Simulation summary

DD-PBE0 on HSE06 geometries gives an Ir_Si center in α-quartz SiO2 in P3_221 (charge 0, spin 3/2, about C1 symmetry, nucleus: O with 2 Si at 1.60 to 1.61 Å, 4.1 Å from the atom with the most spin) a ¹⁷O isotropic hyperfine coupling constant of -1.00 MHz, an anisotropic ¹⁷O hyperfine coupling constant b (A∥ = a + 2b) of -0.61 MHz, a ¹⁷O C_Q of -5.34 MHz and a ∫(ρ↑ − ρ↓) dV over the atom's Voronoi cell of 0.009 electrons. DD-PBE0 on HSE06 geometries predicts that a Co_i center in monoclinic HfO2 (charge +1, spin 1, about Ci symmetry, nucleus: O with 4 Hf at 2.16 to 2.26 Å, 3.1 Å from the atom with the most spin, mean of 2 alike) has a ¹⁷O isotropic hyperfine coupling constant of 0.59 MHz, an anisotropic ¹⁷O hyperfine coupling constant b (A∥ = a + 2b) of -0.28 MHz, a ¹⁷O C_Q of -0.58 MHz and a ∫(ρ↑ − ρ↓) dV over the atom's Voronoi cell of -0.003 electrons.